CdMgB4H16 in Cmm2
functional: WC
remark: doubtful: it includes the strain energy of another functional's geometry
MgB2H8–CdB2H8 mixing energy (P42nm endmembers as reference): 0.652 meV per atom